DFT results

The (211) surface plane of Ta2Cu (space group I4/mcm, #140) was studied in the study of adsorption in HSE06 (starting from r2SCAN's structures), where its adsorption energy E_ads of H at the HSE06 level equals -1.037 eV.

PdIn12V3O28 (space group P1) was studied in DFT (r2SCAN), where its net magnetization equals 0.0 Bohr magnetons per atom.